First-principles data

Task: estimate the SevenNet-0 (machine-learned potential) result for Hf₄GaO₈ (space group F4̄3m).
Answer: formation energy -2.89 eV per atom

Task: estimate the r2SCAN result for Zn2GeSiP4 (space group I-4).
Answer: formation energy -0.34 eV per atom

Task: estimate the r2SCAN result for CGe₁₃Si₂ (space group P3m1).
Answer: density of states within about 0.4 eV of the Fermi level 0.057 states/eV per atom

Task: estimate the r2SCAN result for LuAlTa2O8 (space group P2).
Answer: onset of strong absorption (10 per μm) 4.818 eV, reflectance at 589 nm 13.94 %, refractive index at 589 nm 2.192, extinction coefficient at 589 nm 0.000, refractive index at 193 nm 2.036 and extinction coefficient at 193 nm 1.250

Q: What does vdW-DF-cx give for Ba₂La₂O₅ (space group P2₁/c) (ε_biax = +0.75% in the (001) plane)?
A: The computed band gap is 3.82 eV.

Task: estimate the PBEsol result for MoRh₃Al₂ (space group P4/mmm).
Answer: formation energy -0.76 eV per atom

Q: What does PBEsol give for Pb₂CdSSe₂ (space group I4mm) (ε_biax = +1.6% in the (001) plane)?
A: The density of states within about 0.2 eV of the Fermi level is 0.085 states/eV per atom, the energy relative to the unstrained cell is 4.726 meV/atom and the mean in-plane stress, positive in tension is 1.888 GPa.

Task: estimate the optPBE-vdW result for TiAl3Cu12 (space group Fmm2) (+1% uniaxial strain along [100]).
Answer: density of states within about 0.4 eV of the Fermi level 0.325 states/eV per atom

Q: What does SCAN give for Tl₅AuO₂Se (space group P4/mmm) (remark: doubtful: it includes the strain energy of another functional's geometry)?
A: The formation energy is -0.32 eV per atom.

Q: What does HSE06 give for cubic gallium(III) nitride (+1.6% strain applied along the [110] axis)?
A: The computed smallest direct gap is 2.939 eV, the hole mass (harmonic mean over directions) is 0.422 m_e, the energy relative to the unstrained cell is 2.623 meV/atom and the uniaxial stress, positive in tension is 4.667 GPa.
In experiments on unstrained GaN (wurtzite, P63mc), the hole mass is 0.8 m_e (approximate). In experiments on unstrained GaN (zincblende, F-43m), the band gap is 3.3 eV (0 K).

Task: estimate the LDA result for tetragonal YNbO4 (space group I41/a) (+2% biaxial strain in the (001) plane).
Answer: electron effective mass 1.96 electron masses

Task: estimate the PBEsol result for Pb₃SeTe₂ (space group Pmmn) (remark: doubtful).
Answer: electron effective mass 0.13 electron masses

Task: estimate the HSEsol+SOC result for Nb₂NiBi (space group P2₁/m).
Answer: density of states within about 0.2 eV of the Fermi level 0.512 states/eV per atom

Task: estimate the PBEsol result for Sn₄PbSe₅ (space group I4/m) (+2.4% uniaxial deformation along [100], cell otherwise fixed).
Answer: computed band gap 0.00 eV

Q: What does PBEsol give for Gd₄PtHg₂Ga (space group Pmmm) (-1.5% strain applied along the [010] axis)?
A: The magnetic moment is 3.57 μB per atom.

Q: What does TM give for TaMn₄Au (space group F4̄3m)?
A: The volume is 12.7 Å³ per atom.

Q: What does PET-OMat-S (machine-learned potential) give for PuAu₅ (space group P6/mmm)?
A: The elastic constant C44 is 12.95 GPa, the Poisson's ratio (Hill average) is 0.395, the longitudinal speed of sound in a polycrystal is 2.913 km/s, the transverse speed of sound in a polycrystal is 1.212 km/s and the elastic Debye temperature is 147.6 K.

Task: estimate the r2SCAN result for CdCr₂VO₆ (space group R3).
Answer: magnetic moment 0.70 μB per atom

Q: What does PBEsol give for TiFe₅Co₃ (space group Imm2) (remark: doubtful)?
A: The formation energy is -0.09 eV per atom.

Task: estimate the LAK result for silver dicyanamide (space group Cmcm) (+2% uniaxial deformation along [001], cell otherwise fixed).
Answer: electron effective mass 0.44 electron masses

Task: estimate the HSE06 result for V₂MoTiN₄ (space group P6̄m2).
Answer: lowest optical phonon at the zone centre (negative if imaginary) 165.1 cm⁻¹

Task: estimate the r2SCAN result for Pb₃HgS₄ (space group P4/mmm).
Answer: volume 25.4 Å³ per atom

Q: What does rSCAN give for BeZnGe₂As₄ (space group I4̄2m) (remark: doubtful: the gap is so narrow that the bands may be crossed or inverted)?
A: The computed smallest direct gap is 0.323 eV.

Q: What does HSE06 give for UCr₂ (space group Fd3̄m) (remark: doubtful: the cell is unstable against strain in DFT)?
A: The elastic constant C11 is 136.5 GPa, the elastic constant C12 is 243.6 GPa and the elastic constant C44 is -97.85 GPa.